Within PySCF (B3LYP, small basis), SiH3NHCH3 at 250 °C is found to have a transition-state energy on oxide of 0.45 eV, a ΔE_rxn on oxide of -0.52 eV and a log10 hole-coating exposure (Pa·s) of 6.07.
Within our DFT code (PBE-D3), GeMe3(NMe2), 200 °C is found to have a transition-state energy on oxide of 0.00 eV and a ΔE_rxn on oxide of -0.55 eV.